Task: estimate the r2SCAN+rVV10 result for the band of the symmetric C-H stretch of CH3 bonded to N (the higher in wavenumber of 2 such; 3 modes per cell) at the reacting site after the step N-H* + Hf(NMe2)4 → N-Hf(NMe2)3* + HNMe2 on (10-10) surface of β-Si3N4 bearing 4.5 NH2 and 4.5 NH per square nanometer (A_cell = 1.3 nm²) (remark: such values missed their lab check in r2SCAN+rVV10; the product may have lower forms).
Answer: minimum harmonic wavenumber among the band's modes 2911 cm-1, upper end of the band's harmonic frequency range 2923 cm-1, harmonic IR band position for out-of-plane polarization 2922 cm-1 and harmonic IR band position for light polarized parallel to the surface 2912 cm-1